Simulation summary

Within LDA, the point defect B_C in delta-WC (-3% biaxial strain in the (0001) plane, 1/18 doping) (remark: doubtful: it includes the strain energy of another functional's geometry) is found to have a substitution energy E_sub of 0.89 eV.
The point defect Mn_Fe in FeCoPd₂ [Pmmm, orthorhombic] (on 1 of 8 sublattice sites) was studied in MACE-MPA-0 (machine-learned potential), where its substitution energy E_sub equals -0.22 eV.
Within MS2, La substituting for Y in YAlO3 [Imma] (1 in 8) (remark: doubtful: it includes the strain energy of another functional's geometry) is found to have a substitution energy E_sub of 0.23 eV.
Bi substituting for Sn in SnSi2Ge3 [P3m1] (1 in 4) was studied in PBEsol, where its substitution energy E_sub equals 0.91 eV.